Computed values

crystal & space group & system & method & remark & result & expt. \\
\hline
α-sodium metaaluminate & R-3m, rhombohedral & uniaxial strain ∥ [1-100]: -1% & GGA-PBEsol & - & CBM effective mass 0.39 m_0 & - \\
TiPtSe4 & P-3m1, trigonal & - & rev-vdW-DF2 & - & average volume per atom 21.5 Å^3/atom & - \\
wurtzite indium(III) antimonide & - & - & BLYP & - & lowest zone-center optical phonon frequency (negative if imaginary) 32.53 cm⁻¹ & - \\
LaAlTa2S8 & Cm & -3% biaxial strain in the (001) plane & PET-OMat-S (machine-learned potential) & - & average volume per atom 23.4 Å^3/atom & - \\
ordered AuBr0.5Cl0.5 & I41md, tetragonal & - & PBE+D3(BJ) & - & average volume per atom 26.3 Å^3/atom & - \\
aluminium nitride & Fm-3m, cubic & - & MACE-MPA-0 (machine-learned potential) & - & polycrystalline shear modulus in the Voigt-Reuss-Hill approximation 222.4 GPa; VRH Young's modulus 514.0 GPa; C11 445.2 GPa; C12 150.5 GPa; C44 293.1 GPa; ν_H 0.156 & AlN (P63mc): shear modulus 131 GPa, Young's modulus 345 GPa (298 K), Poisson's ratio 0.245 (ceramic, hot pressed, nearly 100% dense) \\
ordered Mg0.75Cd0.125Zn0.125O & C2/m, monoclinic & - & GGA-PBE & - & average volume per atom 10.2 Å^3/atom & - \\
Ba2LaCu3O7 & Pmmm & - & GGA-PBEsol & - & unit-cell edge length a 3.857 angstrom; cell parameter along the b axis 3.907 angstrom; c 11.63 angstrom; ρ_calc 6.787 g/cm3; average nearest-neighbor distance 2.095 angstrom; smallest first-neighbour distance of oxygen 1.852 angstrom & a = 3.923, c = 11.782 Å (La-123 structure, X-ray diffraction, on the paper's own axes) \\
ordered In0.25Ga0.75Se & P3m1, trigonal & - & LDA & - & average volume per atom 24.7 Å^3/atom & - \\
MoTe2 & - & sheet & HSE06@PBE & - & theoretical band gap E_g 1.61 eV & - \\
Al2Cu & Immm, orthorhombic & - & GGA-PBE & - & unit-cell edge length a 2.796 angstrom; cell parameter along the b axis 3.794 angstrom; c 8.328 angstrom; ρ_calc 4.417 g/cm3; average nearest-neighbor distance 2.703 angstrom & Al2Cu (I4/mcm): density 4.35 g/cm³ \\
BaSnCl4 & R-3m & - & rev-vdW-DF2 & - & ρ_calc 3.684 g/cm3; average nearest-neighbor distance 3.007 angstrom; unit-cell edge length a 5.055 angstrom; c 24.30 angstrom; mean Ba-site bond distance (CN = 6) 3.123 angstrom & - \\
ordered Ge0.5Si0.5O2 & Cc, monoclinic & - & RPBE & doubtful: it includes the strain energy of another functional's geometry & formation enthalpy -2.07 eV atom⁻¹ & - \\
ordered Sc0.5In0.5N & P3m1, trigonal & - & PET-OMat-S (machine-learned potential) & - & C44 49.34 GPa; ν_H 0.326; polycrystalline longitudinal elastic wave velocity v_l 6.191 km s⁻¹; transverse wave speed c_T in a polycrystalline solid 3.148 km s⁻¹; θ_D from the mean sound velocity 423.2 K & - \\
ZrCl3 & P63/mcm & - & rSCAN & doubtful & mean density of states in a window of roughly ±0.2 eV centred on E_F 0.291 states/eV per atom & - \\
Sr3HfZr2O9 & P4/mmm, tetragonal & uniaxial strain ∥ [001]: -1% & revTPSS & doubtful & harmonic average of the effective mass of holes over crystal directions 1.222 m_0 & - \\